First-principles data

## Pb2(C2O4)F2 (C2/m)
r2SCAN+rVV10 results
density: 6.21 g/cm³
energy relative to the most stable decomposition products: 72 meV atom⁻¹
atomization energy per atom: 5.16 eV per atom

## Pb2NiIrO6 (C2/m)
r2SCAN meta-GGA results
density: 10.30 g/cm³
energy relative to the most stable decomposition products: 88 meV atom⁻¹
atomization energy per atom: 4.49 eV per atom
DOS(E_F): 0.19 per eV per atom

## orthorhombic Al2VO8P (No. 18)
r2SCAN meta-GGA results
density: 2.24 g/cm³
atomization energy per atom: 5.99 eV per atom

## SrAuCl (Pnma)
r2SCAN+rVV10 results
density: 6.69 g/cm³
energy relative to the most stable decomposition products: 189 meV atom⁻¹
atomization energy per atom: 4.01 eV per atom

## Ti3C2N (P-3m1)
r2SCAN meta-GGA results
density: 5.07 g/cm³
energy relative to the most stable decomposition products: 7 meV atom⁻¹
atomization energy per atom: 7.01 eV per atom
DOS(E_F): 0.22 per eV per atom

## monoclinic SnThLa2S3 (No. 9)
r2SCAN+rVV10 results
density: 6.80 g/cm³
energy relative to the most stable decomposition products: 169 meV atom⁻¹
atomization energy per atom: 5.83 eV per atom

## monoclinic InSiI5 (No. 15)
r2SCAN+rVV10 results
density: 4.40 g/cm³
energy relative to the most stable decomposition products: 36 meV atom⁻¹
atomization energy per atom: 2.57 eV per atom

## C15 Os2La (No. 227)
r2SCAN meta-GGA results
density: 14.97 g/cm³
atomization energy per atom: 6.75 eV per atom
DOS(E_F): 1.072 per eV per atom

## cubic PbLa3B (No. 221)
r2SCAN meta-GGA results
density: 6.89 g/cm³
atomization energy per atom: 4.59 eV per atom
DOS(E_F): 0.34 per eV per atom

## monoclinic MnNaTe2 (No. 7)
r2SCAN+rVV10 results
density: 4.60 g/cm³
atomization energy per atom: 2.96 eV per atom
DOS(E_F): 0.17 per eV per atom
expt.: MnNaTe2 (P3m1): density = 4.068 g/cm³ (single crystal, X-ray density, single-crystal X-ray diffraction)

## tetragonal GaAuCs2Cl6 (No. 139), spin-paired calculation
r2SCAN+rVV10 results
density: 4.39 g/cm³
atomization energy per atom: 3.20 eV per atom

## AuTi2N MAX phase
r2SCAN meta-GGA results
density: 9.55 g/cm³
atomization energy per atom: 5.62 eV per atom
DOS(E_F): 0.37 per eV per atom

## Li4NbS2Cl3 (P63/mmc)
r2SCAN+rVV10 results
density: 3.07 g/cm³
energy relative to the most stable decomposition products: 17 meV atom⁻¹
atomization energy per atom: 4.20 eV per atom

## trigonal Rh2NaO4H (No. 164)
DFT (PBEsol) results
density: 6.18 g/cm³

## Ac2MgZn3Ge4 (P-4m2)
r2SCAN+rVV10 results
density: 7.50 g/cm³
atomization energy per atom: 3.61 eV per atom
DOS(E_F): 0.347 per eV per atom

## orthorhombic ZrHgLa2O6 (No. 58)
r2SCAN meta-GGA results
density: 6.82 g/cm³
energy relative to the most stable decomposition products: 76 meV atom⁻¹
atomization energy per atom: 6.15 eV per atom

## cubic PuBaCs2O6 (No. 225)
r2SCAN meta-GGA results
density: 6.26 g/cm³
energy relative to the most stable decomposition products: 53 meV atom⁻¹
atomization energy per atom: 4.68 eV per atom

## cubic GaCr6Ge (No. 200)
r2SCAN meta-GGA results
density: 7.20 g/cm³
atomization energy per atom: 3.43 eV per atom
DOS(E_F): 0.48 per eV per atom

## antifluorite potassium hexachlororhenate (No. 225)
r2SCAN+rVV10 results
density: 3.45 g/cm³
atomization energy per atom: 3.60 eV per atom
expt.: density = 3.32 g/cm³ (J1_1 type, X-ray density)

## tetragonal CrBa2F6 (No. 127)
r2SCAN meta-GGA results
density: 4.08 g/cm³
atomization energy per atom: 5.02 eV per atom

## Ti2AlGe2 (Pmmn)
r2SCAN meta-GGA results
density: 5.62 g/cm³
energy relative to the most stable decomposition products: 47 meV atom⁻¹
atomization energy per atom: 4.66 eV per atom
DOS(E_F): 0.56 per eV per atom

## rhombohedral RhNaS2 (No. 166)
DFT (PBE) results
density: 4.37 g/cm³
energy relative to the most stable decomposition products: -48 meV atom⁻¹
atomization energy per atom: 3.99 eV per atom

## hexagonal SnGaLi (No. 186)
r2SCAN meta-GGA results
density: 5.18 g/cm³
atomization energy per atom: 2.84 eV per atom
DOS(E_F): 0.093 per eV per atom

## Zr6AlSi (Pm-3)
r2SCAN meta-GGA results
density: 6.04 g/cm³
energy relative to the most stable decomposition products: 161 meV atom⁻¹
atomization energy per atom: 5.60 eV per atom
DOS(E_F): 0.91 per eV per atom

## BaZnBr4 (I-42m)
r2SCAN+rVV10 results
density: 4.29 g/cm³
energy relative to the most stable decomposition products: 22 meV atom⁻¹
atomization energy per atom: 3.40 eV per atom

## tetragonal RbBr3 (rubidium tribromide) (No. 123)
r2SCAN+rVV10 results
density: 3.33 g/cm³
atomization energy per atom: 2.30 eV per atom

## orthorhombic CoCu2O3 (No. 59)
r2SCAN meta-GGA results
density: 6.44 g/cm³
energy relative to the most stable decomposition products: 151 meV atom⁻¹
atomization energy per atom: 4.35 eV per atom

## Ti3NiSi8 (Amm2)
r2SCAN meta-GGA results
density: 4.12 g/cm³
energy relative to the most stable decomposition products: 37 meV atom⁻¹
atomization energy per atom: 5.13 eV per atom
DOS(E_F): 0.24 per eV per atom

## orthorhombic chromium(II) iodide
r2SCAN+rVV10 results
density: 5.07 g/cm³
energy relative to the most stable decomposition products: -21 meV atom⁻¹
atomization energy per atom: 2.81 eV per atom
expt.: CrI2 (phase not stated): density = 5.196 g/cm³, cohesive energy = 2.65 eV per atom (heats of formation)

## KMnAs (P4/nmm)
DFT (PBE) results
density: 3.78 g/cm³
atomization energy per atom: 2.96 eV per atom

## triclinic WFeCa2O6 (No. 2)
r2SCAN+U results
density: 5.86 g/cm³
energy relative to the most stable decomposition products: 56 meV atom⁻¹

## monoclinic PtBi2O2Br4 (No. 11)
r2SCAN+rVV10 results
density: 7.76 g/cm³
energy relative to the most stable decomposition products: 38 meV atom⁻¹
atomization energy per atom: 3.46 eV per atom